Calculated properties

formula; system; method; remark; total-energy difference E − E(polar) [meV per 4-atom cell]
single-layer SnS with the SnS structure; in a form with no polar shift, on the polar form's lattice; DFT (r2SCAN); not checked against measurements; 232.14
monolayer GeS in the SnS structure; at -1% biaxial strain, in a form with no polar shift, on the polar form's lattice; DFT-LDA; not checked against measurements; 62.98
monolayer GeSe in the SnS structure; at -2% strain along the zigzag axis with the other axis held, in a form with the cell's two metals shifted opposite ways, on the polar form's lattice; r2SCAN+rVV10; "not checked against measurements; the gap closes away from the polar form, so it's sensitive to the k-mesh"; 232.45
monolayer SnSe in the SnS structure; at -2% strain along the armchair axis with the other axis held, in a form with no polar shift, on the polar form's lattice; r2SCAN+rVV10; not checked against measurements; 41.61
an SnS-type monolayer of SnTe; at +1% biaxial strain, in a form with no polar shift, on the polar form's lattice; DFT-LDA; not checked against measurements; 0.13